First-principles data

Within r2SCAN+rVV10, from the optical spectrum, cubic HfIn$_{6}$S$_{8}$ in Fm-3m is found to have a ħω_p (Drude) of 3.94 eV.